DFT results

orthorhombic LaPd (No. 62), in the PuPd lattice
functional: BEEF-vdW
DOS near E_F (about ±0.2 eV): 0.817 states/eV per atom

tetragonal MgMn₂Rh₃ (No. 123)
functional: MS1
magnetization M: 1.32 μB/atom

cubic Be₃HgSe₄ (No. 215)
functional: GFN1-xTB (tight binding)
V/N: 19.3 Å³ per atom

tetragonal cobalt disilicide (CoSi₂) (No. 140)
functional: DFT (r2SCAN)
DOS near E_F (about ±0.2 eV): 0.328 states/eV per atom

monoclinic PdCo₆ (No. 12)
functional: PBEsol+DMFT
highest long-lived on-site d-electron moment in the paramagnetic (PM) phase: 0.890 μ_B
highest instantaneous on-site magnetic moment of the d electrons: 1.653 μ_B
quasiparticle mass enhancement: 2.380

Ta3Sb2 (R-3m)
functional: DFT (PBEsol)
DOS near E_F (about ±0.2 eV): 0.601 states/eV per atom

tetragonal RuPt₃ (No. 129), 10 GPa
functional: hybrid DFT (HSE06)
DOS near E_F (about ±0.2 eV): 0.807 states/eV per atom

orthorhombic Si₂CGe (No. 26), biaxially strained by -1% in the (100) plane
functional: r2SCAN-L
DOS near E_F (about ±0.2 eV): 0.057 states/eV per atom
strain energy: 3.194 meV atom⁻¹
half-trace of the in-plane stress tensor (compression negative): -3.271 GPa

orthorhombic SbNiO₃ (No. 62)
functional: DFT (PBEsol)
remark: not the ground state
DOS near E_F (about ±0.4 eV): 0.453 states/eV per atom
DOS spin polarization near E_F: -4.54 %
highest spin moment of any atom: 0.721 μ_B

Cu2SiSe2Te (Imm2)
functional: PET-OMat-S (machine-learned potential)
G_H: 26.20 GPa
polycrystalline Young's modulus (Hill): 68.51 GPa
ν_H: 0.307
aggregate compressional wave velocity V_P: 4.212 km/s
isotropic aggregate V_S: 2.221 km/s
Debye temperature (elastic): 260.1 K

W2Re2S5Te3 (P3m1), +2% biaxial strain in the (0001) plane
functional: r2SCAN+D3(BJ)
computed band-gap energy: 0.00 eV

tetragonal NbRh₂Co (No. 123)
functional: hybrid DFT (HSE06)
V/N: 13.4 Å³ per atom

cubic V₂Ti₂O₇ (No. 227)
functional: N12
highest spin moment of any atom: 1.863 μ_B

tetragonal Rb₂NbO₃F (No. 107)
functional: DSH
computed band-gap energy: 4.52 eV

tetragonal CoNi₃Ge₂ (No. 99), in the PtNi₃Ge₂ lattice
functional: PBEsol+DMFT
highest long-lived on-site d-electron moment in the paramagnetic (PM) phase: 0.504 μ_B
highest instantaneous on-site magnetic moment of the d electrons: 1.489 μ_B
quasiparticle mass enhancement: 1.692

monoclinic Cs₂InSb (No. 11), +0.5% uniaxial deformation along [010]
functional: DFT (PBEsol)
strain energy: 0.094 meV atom⁻¹
σ (uniaxial, tension positive): 0.127 GPa